DFT results

trigonal N2TaZr (P-3m1, No. 164)
functional: PET-OMat-S (machine-learned potential)
elastic stiffness coefficient c44: 147.4 GPa